First-principles data

[GGA-PBEsol] tetragonal VCu2LiS4 [P-42m] (remark: doubtful): hole effective mass mh* harmonically averaged over directions = 0.820 m0
[GGA-PBE] Sc3AlInN5 [Cm]: hole effective mass mh* harmonically averaged over directions = 0.504 m0, formation energy referenced to the C2/m phases of Sc3In2N5 and Sc3Al2N5 = 21.32 meV per atom
[GGA-PBE] monoclinic Ga3AlAg4Se4Te4 [C2]: hole effective mass mh* harmonically averaged over directions = 0.160 m0
[rev-vdW-DF2] HfSSe [P21/m], sheet, 3 layers: hole effective mass mh* harmonically averaged over directions = 0.215 m0